Computed values

According to binary-encounter-Bethe (BEB) theory on G0W0 levels//ωB97X-D3(BJ), gaseous Ir(SiH3) (name: (silyl)iridium) (remark: not checked against measurements) has a total EI cross section (10 eV) of 0.431 Å², a total EI cross section (12 eV) of 1.60 Å², a total EI cross section (15 eV) of 3.96 Å², a total EI cross section (20 eV) of 7.10 Å², a total EI cross section (30 eV) of 10.7 Å² and a total EI cross section (50 eV) of 12.8 Å². At the binary-encounter-Bethe (BEB) theory on G0W0 levels//ωB97X-D3(BJ) level, gaseous LaH2(OH) (name: dihydrido(hydroxo)lanthanum) (remark: not checked against measurements) shows a total EI cross section (10 eV) of 0.670 Å², a total EI cross section (12 eV) of 1.83 Å², a total EI cross section (15 eV) of 3.54 Å², a total EI cross section (20 eV) of 5.65 Å², a total EI cross section (30 eV) of 7.92 Å² and a total EI cross section (50 eV) of 9.59 Å².